Calculated properties

| Compound | Symmetry | Theory | Elastic constant C33 [GPa] | Elastic constant C44 [GPa] | ν (Hill average) | Isotropic aggregate VP [km s⁻¹] | Isotropic aggregate VS [km s⁻¹] | Debye characteristic temperature from elastic data [K] |
|---|---|---|---|---|---|---|---|---|
| hexagonal Nb5HfN6 | P-6m2 | PBEsol | 658.4 | 190.0 | 0.244 | 7.947 | 4.623 | 695.5 |